Crystal & Space group & Theory & r.m.s. velocity on the Fermi surface [10⁵ m/s] & Unscreened plasma frequency along a [eV] & Plasma energy along the b direction [eV] & Plasma frequency for light polarized along c [eV] \\
\hline
FeCo$_2$Al$_8$ & Immm, #71 & r2SCAN meta-GGA & 4.69 & 3.75 & 2.19 & 2.13 \\
C14 MgIr$_2$ & - & r2SCAN meta-GGA & 4.07 & 4.63 & 4.63 & 4.14 \\
Ta2W5 & R-3m & r2SCAN meta-GGA & 8.14 & 6.35 & 6.35 & 5.61 \\
Fe2HfAl & Fm-3m & r2SCAN meta-GGA & 2.14 & 2.75 & 2.75 & 2.75 \\
Ce$_4$Rh$_4$Si$_3$ & C2/c, #15 & r2SCAN meta-GGA & 1.32 & 1.45 & 1.23 & 1.46 \\
Ta$_5$Mo$_3$ & Im$\bar{3}$m, #229 & r2SCAN meta-GGA & 5.92 & 7.32 & 7.32 & 7.32 \\
Fe$_3$Co$_3$Si$_2$ & R3m, #160 & r2SCAN meta-GGA & 7.76 & 5.34 & 5.34 & 4.64 \\
V2Rh5Ge & Pbam & r2SCAN meta-GGA & 1.41 & 1.77 & 1.63 & 1.97 \\